We ran r²SCAN+U+rVV10 on Cs4Mn3Cl10 in I4/mmm, #139 and found that its calculated bandgap energy is 4.6 eV. When ScTi2N2 in R-3m, #166 is calculated with r²SCAN, the G-modulus is 103 GPa and the Young's modulus is 263 GPa. When Te2SeO7 in Pmn21, #31 is calculated with HSE, the calculated bandgap energy is 4.5 eV. When Ho3GaO6 in Cmc21, #36 is calculated with HSE (remark: without spin-orbit coupling), the minimum direct CB1–CB2 splitting near the CBM (HSE06, up to 5 eV) is 1.10 eV. When Gd5Ru2O12 in C2/m is calculated with r²SCAN, the largest site-resolved magnetic moment is 6.87 μB, the net magnetization is 0.00 T and the FM stabilisation energy against the most favourable competing order is -11 meV per magnetic atom. When CuFe(NO)(CN)5 in I4mm is calculated with r²SCAN+rVV10, the largest site-resolved magnetic moment is 0.73 μB, the net magnetization is 0.00 T and the FM stabilisation energy against the most favourable competing order is -1 meV per magnetic atom. When the (001) surface of V3O5 in P2/c, #13 is calculated with r²SCAN, the surface energy σ is 1.2 J m⁻². We ran r²SCAN on V_N[0] in SrLaTa2O3N3 in Pc, #7 and found that its ΔM_tot per vacancy is 0.00 μB. When LiScGeO4 in Pnma is calculated with r²SCAN, the electronic part of the relative permittivity at the r²SCAN level is 3.49. We ran r²SCAN on Ta4MoFe in P4/mmm, #123 and found that its G-modulus is 85 GPa and its Young's modulus is 225 GPa. When In2AlN3 in Cmc21, #36 is calculated with r²SCAN, the formation energy per atom is -0.6 eV atom⁻¹. When vigezzite (CaNb2O6) is calculated with HSE, the calculated smallest valence-to-conduction band separation at the same k-point is 4.66 eV and the calculated E_g^SOC is 4.65 eV. When Nb2FeCo3 in P63/mmc, #194 is calculated with r²SCAN, the incompressibility is 185 GPa. We ran r²SCAN+rVV10 on Ag7Cd6 in R-3m, #166 and found that its cell volume per atom is 19 Å³ per atom. We ran HSE06+D3 on Cd2ZnSe2S in Cmc21, #36 and found that its cell volume per atom is 25 Å³ per atom. When the (001) surface of SrCaTi2O6 in Cmcm is calculated with r²SCAN, the surface energy σ is 1.2 J m⁻². When Hf2TaB6 in P6/mmm is calculated with r²SCAN, the formation energy per atom is -0.9 eV atom⁻¹. When ThPd2Zn9 in I41/amd is calculated with r²SCAN, the magnetization M is 0.0 μB per atom. When the (110) surface of half-Heusler LiMgSb is calculated with r²SCAN, the surface energy σ is 0.1 J m⁻². When BaCa2Au4 in Immm is calculated with r²SCAN, the ρ is 8.97 g/cm3, the energy above the convex hull of competing phases is 1 meV per atom, the E_coh per atom is 3.67 eV atom⁻¹ and the DOS at the Fermi level is 0.38 per eV per atom. When Y4CN in Imma, #74 is calculated with r²SCAN, the incompressibility is 79 GPa. When CaV4O6 in Cmcm, #63 is calculated with r²SCAN, the magnetization M is 0.0 μB per atom. When GaAlS3 in Cc, #9 (gap: HSE06, wavelength: 589, thickness: 500) is calculated with r²SCAN with independent particles and HSE06's gap, at long wavelengths, the index of refraction n(λ → ∞) at the independent-particle level is 2.23 and the IPA birefringence Δn(0) in the static limit is 0.026. When interstitial Br in AgCuHgSiSe4 in I-4 is calculated with a hydrogen-like model (on r²SCAN's band mass) (remark: a hydrogen-like estimate), the defect donor level below the conduction band edge is 0.01 eV and the distance of the deepest charge transition level from the closer band edge is 0.01 eV. When Ru3Os in P63/mmc is calculated with r²SCAN, the formation energy per atom is 0.0 eV atom⁻¹. When the (210) surface of HgFe2O4 in Fd-3m, #227 is calculated with r²SCAN+U+rVV10 (remark: may be polar), the surface energy σ is 1.4 J m⁻². When Sc2Zr3Ge4 in P41212 is calculated with r²SCAN, the formation energy per atom is -0.9 eV atom⁻¹. We ran r²SCAN on the (111) surface of ThPb3 in Pm-3m, #221 (remark: on (111), next to Th) and found that its r2SCAN dissociative adsorption energy of NH3 (adjacent fragments) is -0.38 eV. When TiMoGe in Pnma, #62 (elements: metals) is calculated with r²SCAN, the ΔE for the lowest-energy site swap of two unlike atoms is 0.61 eV. We ran r²SCAN+rVV10 on Ag4TeS5 in P-1, #2 and found that its cell volume per atom is 22 Å³ per atom. We ran r²SCAN+U on ZnMnSnO4 in P4122 and found that its ρ is 5.97 g/cm3 and its energy above the convex hull of competing phases is 11 meV per atom. When YFeSi in P4/nmm, #129 is calculated with r²SCAN+rVV10, the G-modulus is 60 GPa and the Young's modulus is 148 GPa.